crystal, system, functional, remark, result
RuO4 adsorbed on bare anatase TiO2(101), "coverage 0.86 per nm², intact", rev-vdW-DF2//r2SCAN+rVV10, not checked against measurements, "energy of adsorption, negative when adsorption is favorable -0.62 eV"
amorphous Si3N4 surface with 4.3 NH2 and 4.3 NH groups per nm², "Cl atom (bonded to Al; one of 3 alike) of intact adsorbed AlCl3, coverage 0.86 × 10¹⁴ cm⁻²", r2SCAN on r2SCAN+rVV10 geometries, "one small patch, and a learned potential made the glass; the surface is metastable, as it has a lower form", "initial-state Bader charge of Cl (no core hole) -0.82 e; final-state Bader charge of Cl, including the core-hole charge 0.01 e; Bader electrons gained by the adsorbate upon core-hole creation (overestimates the charge transfer) 0.10; highest minus lowest initial-state Cl 2p3/2 core-level shift (CLS) among like atoms 0.49 eV"